{"formula": "ZnSi2O5", "sg": "P2/c", "xc": "r2SCAN+rVV10", "mean atomic volume [Å³ per atom]": 14.3}
{"formula": "EuCu18In9Ga7HfO36", "sg": "P3m1", "xc": "r2SCAN", "theoretical density [g/cm^3]": 6.46, "energy relative to competing phases [meV atom⁻¹]": 84, "cohesive energy [eV atom⁻¹]": 4.55, "N(EF) [per eV per atom]": 0.10}
{"formula": "ZnB2O4", "sg": "I-4, tetragonal", "case": "spin-restricted", "xc": "r2SCAN+U", "G-modulus [GPa]": 111, "modulus of elasticity [GPa]": 282}
{"formula": "Nb6Hg2Ga2C3", "sg": "P-3m1, trigonal", "xc": "r2SCAN+rVV10", "heat of formation [eV atom⁻¹]": -0.52}
{"formula": "GeTe2", "sg": "P-3m1, trigonal", "case": "(01-11) surface plane", "xc": "r2SCAN+rVV10", "work function φ [eV]": 4.91}
{"formula": "GaAlAs2", "sg": "P63mc, hexagonal", "xc": "r2SCAN+rVV10", "mean atomic volume [Å³ per atom]": 22.6}
{"formula": "Sr4GeSi3O8(OH)8", "sg": "P1, triclinic", "xc": "r2SCAN", "heat of formation [eV atom⁻¹]": -2.32}
{"formula": "beta-Ga2O3", "sg": "C2/m", "case": "(100) surface", "xc": "the study of adsorption in HSE06 (starting from r2SCAN's structures)", "OH adsorption energy (HSE06) [eV]": 2.49}
{"formula": "CsOs8Si6As2", "sg": "P4/mmm", "xc": "r2SCAN", "G-modulus [GPa]": 69, "modulus of elasticity [GPa]": 171}
{"formula": "VCoP", "sg": "Pnma, orthorhombic", "xc": "r2SCAN", "theoretical density [g/cm^3]": 6.85, "energy relative to competing phases [meV atom⁻¹]": -151, "cohesive energy [eV atom⁻¹]": 5.10, "N(EF) [per eV per atom]": 0.07}
{"formula": "Ga2CrS4", "sg": "I-4, tetragonal", "xc": "r2SCAN", "bulk modulus K [GPa]": 44}
{"formula": "Ge7Se12F4", "sg": "I-4", "case": "(001) surface", "xc": "r2SCAN+rVV10", "ionisation energy I at the semilocal level [eV]": 7.12, "semilocal electron affinity χ = E_vac − EC [eV]": 5.69}